First-principles data

rhombohedral perovskite AlBiO<sub>3</sub>, initial symmetry R3c | DFT-PBEsol | energy relative to the Pm-3m structure -58.62 meV/atom
lead hafnate in P4mm, tetragonal | HSEsol (remark: doubtful: it includes the strain energy of another functional's geometry) | energy relative to the Pm-3m structure -34.23 meV/atom
hexagonal tungsten trioxide in P6/mmm, hexagonal | DFT-PBEsol | energy relative to the Pm-3m structure 0.16 meV/atom
T2-phase sodium niobate | DFT (r2SCAN) | energy relative to the Pm-3m structure -18.60 meV/atom
potassium niobate in Amm2, orthorhombic | DFT-PBEsol | energy relative to the Pm-3m structure -5.60 meV/atom
δ-cesium lead iodide | AM05 (remark: doubtful: it includes the strain energy of another functional's geometry) | energy relative to the Pm-3m structure -29.40 meV/atom
orthorhombic strontium stannate in Pnma, orthorhombic | MACE-MPA-0+D3(BJ) (machine-learned potential) | energy relative to the Pm-3m structure -48.54 meV/atom
BaPbO3 in Imma, started as C2/m | vdW-DF | energy relative to the Pm-3m structure -42.24 meV/atom